[RPBE//r2SCAN+rVV10] clean GaAs(111)B(2×2) slab, reaction Sb(CH3)3(g) → Sb(CH3)2* + CH3* (dissociative adsorption) at two atoms of one trimer (bare As and bare As), surface cell area 1.66 nm² (remark: not checked against measurements; other bonds change too): reaction energy relative to the separated reactants = 1.52 eV
[DFT-PBEsol] single Ni adatom on monolayer h-BN under 3% of biaxial tension (remark: the same calculation in r2SCAN+rVV10 missed its lab check on metal adatoms): Eb of the adatom relative to the free atom (negative = bound) = -1.765 eV